Calculated properties

According to TASK, substitutional zirconium (Zr_Al) near the interface in an amorphous ZrO2-on-Al2O3 stack, both layers amorphous (at a depth of 1.0 Å in amorphous Al2O3 from interface 1, 5-fold coordinated by O) (remark: one site in one model; not converged with the cell's size; the same calculation in HSE06 missed its lab check) has a transition level above valence band of amorphous ZrO2 (+1/-1) of 4.21 eV.